Computed values

triclinic C$_{17}$H$_{17}$BrO$_4$ in P-1 / r²SCAN+rVV10 / hole effective mass along a 7.5 m₀
CsCdPO4 in P21 / HSE06 / computed E$_{gap}$ 4.71 eV
fluorite-type lutetium dihydride in Fm-3m / r²SCAN / density of states at the Fermi level 0.18 per eV per atom
rhombohedral RbAgB$_2$Br$_8$ in R-3 / HSE06 / computed E$_{gap}$ 4.72 eV